DFT results

* CoPd₃Ni₄ (100) surface in I4/mmm, #139, 3.7 Å film: HISS (remark: doubtful: the cells may be in different spin or electronic states, so their differences needn't come from the stated change) magnetic moment per atom 0.8 Bohr magnetons per atom
* ReCr₂O₆ (100) surface in P4₂/mnm, #136, 6.7 Å film: PBEsol+U magnetic moment per atom 0.8 Bohr magnetons per atom